Ca₂NiCuSn₄ intermetallic (space group No. 38) by DFT-PBEsol => heat of formation -0.46 eV/atom
BaSrPt₂Pb₆ intermetallic (space group No. 38) by PET-OMat-S (machine-learned potential) => heat of formation -0.41 eV/atom